{"compound": "amorphous InGaZnO4 of low density (4.75 g/cm³)", "system": "Ga atom (neighbours O at 1.83, 1.84 and 1.85 Å; H at 1.59 Å; nearest metal Zn at 2.96 Å; 1.59 Å from the defect) at an O vacancy holding one H (charge -1; as H on metal; the missing O was bonded to 1 In, 2 Ga and 1 Zn; nearest metals Ga at 1.9 Å, Ga at 2.2 Å, In at 2.3 Å, Ga at 2.9 Å and Zn at 3.0 Å)", "method": "r²SCAN ΔSCF", "remark": "not checked against measurements; a learned potential made the glass; metals trap two of the electrons, and in HSE06 such forms are almost never as stable as charge +1; without the cell's charged background, about 0.2 eV higher per unit of positive charge", "core-level Ga 2p binding-energy shift (relative to its element's mean in the defect-free film) [eV]": -0.35}
{"compound": "tetragonal CuAl₂ (copper dialuminide)", "space_group": "I4/mcm, #140", "system": "C-O interstitial pair, θ phase, 96-atom host supercell", "method": "PBEsol on rescaled r²SCAN geometries", "remark": "not checked against measurements; only an order of magnitude, with no vibrational entropy", "log10 of the equilibrium pairing constant (the pairs' concentration over the product of the lone atoms', all per host atom, in dilute solution at 100 °C)": 2.9, "log10 of the equilibrium pairing constant (the pairs' concentration over the product of the lone atoms', all per host atom, in dilute solution at 400 °C)": 2.1}
{"compound": "aqueous half-reaction [Pt(OH)4(H2O)2] + 2 H⁺ + 2 e⁻ ⇌ [Pt(OH)2(H2O)2] + 2 H2O", "method": "ωB97M-V/SMD//B3LYP-D4 with 12 explicit outer waters", "remark": "the method's mean absolute error on like measurements is 0.19 V", "standard reduction potential vs SHE [V]": 0.93}
{"compound": "amorphous SiO2 with 4.1 OH per nm²", "system": "reaction PH2(tBu) → C4H10P* + H* (by P-H scission, with the H going to the surface's O, opening one of the surface's Si-O bonds; PH2(tBu) = (tert-butyl)phosphine), 1.45 nm² cell", "method": "r²SCAN+rVV10", "remark": "one patch of a glass that a learned potential made; the slab has a lower form", "Bader charge of the reacting Si atom at the transition state [e]": 3.18, "Bader charge of the reacting O atom at the transition state [e]": -1.54, "Bader charge of the reacting P atom at the transition state [e]": 0.50, "Bader charge of the reacting H atom at the transition state [e]": 0.38}
{"compound": "benzene adsorbed on bare C54-TiSi2(001)", "system": "molecular adsorption, coverage 0.64 nm⁻²", "method": "r²SCAN+rVV10", "remark": "the thin slab distorts; the surface is metastable, as it has a lower form", "shortest bond from adsorbate C to surface Ti [Å]": 2.77}
{"compound": "Si-terminated TaSi₂(101̄2) with O at the transition state for inward diffusion", "system": "O areal density 1.0 nm⁻², path endpoints: lowest-energy sites on the surface and up to 2.15 Å below it", "method": "rev-vdW-DF2", "height of O above the clean surface's top atoms [Å]": -1.77, "distance from O to the nearest Si [Å]": 1.68, "distance from O to the nearest Ta [Å]": 2.05, "Bader charge of O [e]": -1.57}
{"compound": "reaction Al(CH3CH(CH3)O)(CH3)* → Al(CH3CH(CH3)O)* + CH3* on Al-terminated γ-TiAl(110)", "method": "rev-vdW-DF2", "Al-C distance in the transition state (breaking bond) [Å]": 2.50, "magnitude of the transition state's imaginary frequency (rigid slab) [cm-1]": 60, "net Bader charge on the adsorbate in the transition state [e]": -0.79, "zero-point correction to the forward barrier [eV]": -0.03}
{"compound": "monoclinic hafnia", "space_group": "P2₁/c, #14", "system": "hydrogen interstitial defect complexed with a hydrogen interstitial defect, charge -1, spin 1/2, about Ci symmetry, nucleus: Hf with 7 O at 2.04 to 2.25 Å, 4.39 Å from the atom with the most spin, mean of 2 alike", "method": "HSE", "remark": "hardly checked against measurements for such a metal; this charge is never the stable one; the orbital term is left out, and may be large; the isotropic part lacks core polarization", "principal ¹⁷⁷Hf hyperfine value (smallest in size) [MHz]": 16.2, "principal ¹⁷⁷Hf hyperfine value (middle in size) [MHz]": 16.4, "principal ¹⁷⁷Hf hyperfine value (largest in size) [MHz]": 17.5}
{"compound": "CH₄ on a suspended single layer of WS₂", "system": "molecular adsorption, coverage 0.72 nm⁻²", "method": "r²SCAN+rVV10", "shortest nonbonded distance from adsorbate H to surface S [Å]": 3.30, "largest change in C-H bond length on adsorption [Å]": 0.002}
{"compound": "bare W(110)", "system": "reaction Hf(NMe2)4 → Hf(NMe2)3* + NMe2* (Hf(NMe2)4 = tetrakis(dimethylamido)hafnium) at a full inhibitor layer of acetic acid (bound by AcOH → C2H3O2* + ½ H2; 7.4 per nm²), 1.48 nm² cell, gas at 10 Pa", "method": "transition-state theory on rev-vdW-DF2//r²SCAN+rVV10", "remark": "not checked against measurements; from a constrained structure, not a true saddle; the final products' energy is unknown; the inhibitors move aside, over an unknown barrier; with estimated vibrations", "log10 of the net rate per site in s⁻¹, ignoring competing reactions (150 °C)": -80.3, "log10 of the net rate per site in s⁻¹, ignoring competing reactions (250 °C)": -66.3, "log10 of the net rate per site in s⁻¹, ignoring competing reactions (350 °C)": -56.8}
{"compound": "dissociative electron ionisation of an isolated VO(NH₂)₂ molecule into V(NH₂)₂⁺, atomic oxygen and 2 outgoing electrons", "method": "B2GP-PLYP-D3(BJ)//ωB97X-D3(BJ)", "remark": "not checked against measurements", "thermochemical threshold energy at 0 K [eV]": 13.88}
{"compound": "gas-phase dissociative electron attachment e⁻ + Ni(CO)3(PMe3) → Ni(CO)2(PMe3)⁻ + CO", "method": "r²SCAN-D4//ωB97X-D3(BJ)", "remark": "not checked against measurements; the double hybrid and the other functionals disagree", "thermochemical threshold energy at 0 K [eV]": 0.90}
{"compound": "substrate-free ZrO₂ film with a thickness of 5 cation layers, cut parallel to the (111) plane of the polar Pca21 crystal", "system": "polarization along c, NH₃ adsorbed on both sides, 3 per side per 46 Å² surface cell", "method": "LDA on r²SCAN+rVV10 geometries", "remark": "not checked against measurements; includes the effect of the field from its faces' net charge", "excess energy per surface area (mean of both faces, relative to the crystal and free NH3 at 0 K) [J/m²]": 0.149, "energy relative to the bulk monoclinic (P21/c) phase and free NH3 at 0 K [meV per cation]": 82.7, "energy change from the bare film (per NH3 taken up, negative if favorable) [eV]": -1.318}
{"compound": "a-In-Zn-O (cation ratio In:Zn = 1:3)", "system": "Zn atom (bonded to 4 O; to 5 O without the defect; 3.02 Å from the defect) at an O vacancy holding two H (charge +2; as one H on metal and a hydroxyl; the missing O was bonded to 1 In and 3 Zn; nearest metals Zn at 1.9 Å, Zn at 1.9 Å, In at 2.4 Å, Zn at 2.5 Å and Zn at 3.0 Å)", "method": "LAK on r²SCAN geometries", "remark": "such values missed their lab check; a learned potential made the glass", "quadrupole coupling C_Q of ⁶⁷Zn [MHz]": 17.8}
{"compound": "a-InGaZnO (In:Ga:Zn = 5:1:6)", "system": "Zn atom (bonded to 5 O; 3.88 Å from the defect) at interstitial H (charge -1; as H on metal; nearest metals Ga at 1.6 Å, Ga at 2.4 Å, Zn at 2.4 Å, Zn at 2.9 Å and In at 3.2 Å)", "method": "HSE06 on r²SCAN geometries", "remark": "such values missed their lab check; a learned potential made the glass; usually not the lowest form at this charge; the sign means little, as η is near 1", "quadrupole coupling C_Q of ⁶⁷Zn [MHz]": -26.9}
{"compound": "gas-phase insertion Co(tmeda)Cl2 + SiH2 → Co(SiH2Cl)(tmeda)Cl", "system": "tmeda: tetramethylethylenediamine", "method": "PBE0-D3(BJ)//ωB97X-D3(BJ)", "remark": "the same calculation in ωB97M-V missed its lab check on transition metals' reaction enthalpies", "reaction enthalpy at 298 K [kJ/mol]": -207.5}